Simulation summary

Within r2SCAN, the 193Ir Mössbauer spectrum of La6IrGe2 in No. 189 is found to have an isomer shift against Ir metal (Ir) of 2.11 mm/s.

NiPtO4 in No. 109 was studied in r2SCAN+U, where its interband ε2 (3 eV) equals 5.3 and its interband ε2 (5 eV) equals 7.6.

Tl2ZnNiF6 in No. 123 was studied in r2SCAN+U shifted to the HSE06 gap, where its refractive index at 589 nm (across c) equals 1.86 and its refractive index at 589 nm (along c) equals 1.87.

Within r2SCAN, AgZr4S8 in No. 166 is found to have a formation energy of -1.60 eV/atom.

Ag2SnSe2 in No. 15 was studied in r2SCAN+rVV10, where its states at the Fermi level equals 0.022 per eV per atom.

Within r2SCAN+rVV10, Au5Sn2Sb2 in No. 12 is found to have a permittivity at 633 nm (ε1) of -7.9 and a permittivity at 633 nm (ε2) of 26.

Within HSE06, Cs3InSe3 in C2/m is found to have a calculated band gap of 3.00 eV.

LaIr2P2 in No. 129 was studied in r2SCAN, where its mean Bader basin volume (La) equals 18.9 Å³, its mean Bader basin volume (Ir) equals 18.7 Å³ and its mean Bader basin volume (P) equals 14.4 Å³.

Within r2SCAN, Ca2Ni4AlP3 in P-4m2 is found to have a resistivity times mean free path along worst axis of 15.5 ×10⁻¹⁶ Ω m².

Within r2SCAN+rVV10, NaPbSI in No. 160 is found to have an electrons per atom (filled shells, Pb 6s) of 2.0, a band centre from the valence band top (filled shells, Pb 6s) of -6.75 eV, an electrons per atom (filled shells, Pb 6p) of 1.6, an electrons per atom (filled shells, S 3p) of 4.9, a band centre from the valence band top (filled shells, S 3p) of -1.75 eV and an electrons per atom (filled shells, I 5p) of 5.5.

Cs2Ag2HfTe4 in No. 21 was studied in r2SCAN+rVV10, where its mean Bader basin volume (Cs) equals 38.9 Å³, its mean Bader basin volume (Ag) equals 24.5 Å³, its mean Bader basin volume (Hf) equals 16.7 Å³ and its mean Bader basin volume (Te) equals 45.3 Å³.

Within GW (G0W0@r2SCAN), ordered BeSiAs0.5P1.5 in No. 5 is found to have a calculated least direct gap of 2.05 eV, a quasiparticle weight at valence top of 0.78, a quasiparticle weight at conduction bottom of 0.80, a calculated band gap with spin-orbit coupling of 1.90 eV and a calculated least direct gap with spin-orbit coupling of 2.01 eV.

Within r2SCAN+rVV10, La2NiSb4 in No. 115 is found to have a unscreened plasma energy of free electrons of 3.62 eV, a least unscreened plasma energy over polarisations of 1.15 eV, a lowest plasmon of 14.32 eV, a plasmonic quality −ε1/ε2 at 633 nm of 0.06, a sunlight absorbed by an opaque piece of 44 % and a daylight through a 10 nm film of 47 %.

RbFeBr3 in C2/c was studied in r2SCAN+U+rVV10, where its hole mass (at 12° from the normal to the ab plane) equals 22 m_e.

Within r2SCAN, Sr2UTiS6 in No. 12 is found to have a formation energy of -1.93 eV/atom.

Within r2SCAN+rVV10, C8H6O5Zn in No. 15 is found to have a mean electron effective mass of 12.00 m_e.

Within r2SCAN+U, CaLaCuFeO6 in Pc is found to have a states at the Fermi level of 0.15 per eV per atom.

Within r2SCAN, CaCu3Ge4O12 in No. 204 is found to have a bulk modulus of 235 GPa.

Within r2SCAN, Na2YMoO4(PO4) in Ibca is found to have a density of 3.47 g/cm³.

CdCl2-type cobalt chloride was studied in r2SCAN+U+rVV10, where its hole mass (in the ab plane) equals 1.8 m_e.

Within r2SCAN, YGaSi in No. 74 is found to have an electrons per atom (filled shells, Si 3p) of 2.9 and a band centre from the Fermi level (filled shells, Si 3p) of -4.19 eV.

Within r2SCAN+rVV10, C18H20CoN4O6 in No. 2 is found to have a shear modulus of 7.8 GPa, a Young's modulus of 21.1 GPa, a Poisson ratio of 0.35, a density of 1.71 g/cm³, a hydrostatic bulk modulus of 21.4 GPa and a universal anisotropy index of 4.3.

Within r2SCAN, FeNi3 in Pmmn is found to have an absorption of a small sphere in water (400 to 700 nm) of 11 μm²/μm³ and an absorption of a small sphere in water (700 to 1350 nm) of 4.0 μm²/μm³.

Ba2ErCu4O8 in No. 65 was studied in r2SCAN (remark: metallic, and in good metals electrons carry most of the heat), where its bulk over shear modulus equals 2.34, its longitudinal sound speed equals 5.23 km/s, its transverse sound speed equals 2.73 km/s, its mean sound speed equals 3.05 km/s, its Debye temperature equals 384 K and its minimum lattice thermal conductivity equals 1.1 W/(m K).

Mn3Fe2O8 in No. 12 was studied in r2SCAN+U, where its other spins edge below the valence band top equals 0.96 eV and its other spins edge above the conduction band bottom equals 0.53 eV.

Within r2SCAN, NbNiAs in No. 62 is found to have a unscreened plasma energy of free electrons of 2.19 eV, a least unscreened plasma energy over polarisations of 2.05 eV, a lowest plasmon of 22.01 eV, a sunlight absorbed by an opaque piece of 45 %, a daylight through a 10 nm film of 23 % and a width of hyperbolic range of 0.00 eV.

Within r2SCAN+rVV10, La4Sb3As in Cmmm is found to have a mean Bader basin volume (La) of 24.2 Å³, a mean Bader basin volume (Sb) of 44.2 Å³ and a mean Bader basin volume (As) of 38.6 Å³.

Cs2Se (cesium selenide) in No. 62 was studied in r2SCAN+rVV10, where its bulk over shear modulus equals 2.53, its longitudinal sound speed equals 2.20 km/s, its transverse sound speed equals 1.12 km/s, its mean sound speed equals 1.26 km/s, its Debye temperature equals 107 K and its minimum lattice thermal conductivity equals 0.20 W/(m K).

Within r2SCAN+rVV10 shifted to the HSE06 gap, C3H7NO4 in No. 33 is found to have a refractive index at long wavelengths of 1.57, an electronic permittivity of 2.46, a refractive index at 589 nm of 1.59, a birefringence at long wavelengths of 0.039, a birefringence at 589 nm of 0.044 and a Abbe number of 47.

ordered Bi2Se2.5S0.5 in No. 12 was studied in r2SCAN+rVV10, where its electrons per atom (filled shells, Bi 6s) equals 2.0, its band centre from the valence band top (filled shells, Bi 6s) equals -10.40 eV, its electrons per atom (filled shells, Bi 6p) equals 2.3, its electrons per atom (filled shells, Se 4p) equals 4.5, its band centre from the valence band top (filled shells, Se 4p) equals -2.04 eV and its electrons per atom (filled shells, S 3p) equals 4.7.

V6IrPd in No. 200 was studied in r2SCAN, where its states at the Fermi level per eV per atom of its element (V 3d) equals 1.17, its states at the Fermi level per eV per atom of its element (Ir 5d) equals 0.25 and its states at the Fermi level per eV per atom of its element (Pd 4d) equals 0.56.

Mg2FeNbO6 in No. 146 was studied in HSE06, where its sizes of the largest moments within atomic spheres (Fe) equals 3.97 μB and its sizes of the largest moments within atomic spheres (O) equals 0.13 μB.